{"formula": "zinc(II) oxide (ZnO)", "sg": "Pm-3n, No. 223", "observed": "ZnO (P63mc): electron mass = 0.28 m_e (density-of-states)", "xc": "DFT-r2SCAN", "mean electron effective mass [electron masses]": 0.27}
{"formula": "Cd1 Na2 O2", "sg": "P21/c, No. 14", "xc": "DFT-r2SCAN", "mean electron effective mass [electron masses]": 0.36}
{"formula": "F3 Fe1 Tl1", "sg": "Cmmm, No. 65", "xc": "r2SCAN+U", "mean electron effective mass [electron masses]": 0.48}
{"formula": "Cl1 O12 Pb5 V3", "sg": "P63/m, No. 176", "xc": "DFT-r2SCAN", "mean electron effective mass [electron masses]": 3.90}
{"formula": "K1 O5 V1 Zr1", "sg": "C2/c, No. 15", "xc": "DFT-r2SCAN", "mean electron effective mass [electron masses]": 1.30}
{"formula": "YCdIO6", "sg": "P-31c", "xc": "DFT-r2SCAN", "mean electron effective mass [electron masses]": 0.42}
{"formula": "As4 Cd2 Sn1", "sg": "Pnma, No. 62", "xc": "r2SCAN+rVV10", "mean electron effective mass [electron masses]": 0.20}
{"formula": "ordered Mg0.75Hg0.25Se", "sg": "P-43m, No. 215", "xc": "r2SCAN+rVV10", "mean electron effective mass [electron masses]": 0.18}